Calculated properties

Calculations on BN(C(CH3)(NCH3))(CH3)* → Me-amd* + B* on Ru(10-11) (Me-amd: N,N'-dimethylacetamidinate) with harmonic transition-state theory on r2SCAN+rVV10//rev-vdW-DF2 (remark: the same calculation in rev-vdW-DF2 missed its lab check on barriers) yield a log10 of the forward rate constant in s⁻¹ (200 °C) of 2.9, a log10 of the forward rate constant in s⁻¹ (300 °C) of 4.5, a log10 of the forward rate constant in s⁻¹ (400 °C) of 5.7 and a log10 of the backward rate constant in s⁻¹ (300 °C, per site at unit coverages) of 2.9.
Calculations on the conversion of star-type C4* to CCC* by loss of C* on the (111) face of Rh (star-C4: three bare carbon atoms around a fourth) with harmonic transition-state theory on rev-vdW-DF2 (remark: this method missed its lab check on barriers) yield a log10 of the forward rate constant in s⁻¹ (200 °C) of 6.8, a log10 of the forward rate constant in s⁻¹ (300 °C) of 8.0, a log10 of the forward rate constant in s⁻¹ (400 °C) of 8.8 and a log10 of the backward rate constant in s⁻¹ (300 °C, per site at unit coverages) of 1.4.
With harmonic transition-state theory on r2SCAN+rVV10//rev-vdW-DF2, we obtain for the Mo(110) surface reaction step Zn(C2H5)2(s) + MoOF4(s) → Zn(C2H5)2F(s) + MoOF3(s), with (s) denoting an adsorbed surface species (remark: the same calculation in rev-vdW-DF2 missed its lab check on barriers; the barrier may be too low, as DFT didn't follow the whole path) a log10 of the forward rate constant in s⁻¹ (200 °C, per site at unit coverages) of 10.2, a log10 of the forward rate constant in s⁻¹ (300 °C, per site at unit coverages) of 10.7 and a log10 of the forward rate constant in s⁻¹ (400 °C, per site at unit coverages) of 11.0.
Calculations on CH3CHOH* dissociation to CH2CHOH* + H* at the (111) surface of iridium with harmonic transition-state theory on RPBE//rev-vdW-DF2 yield a log10 of the forward rate constant in s⁻¹ (200 °C) of 5.6, a log10 of the forward rate constant in s⁻¹ (300 °C) of 6.9, a log10 of the forward rate constant in s⁻¹ (400 °C) of 7.7 and a log10 of the backward rate constant in s⁻¹ (300 °C, per site at unit coverages) of 6.5.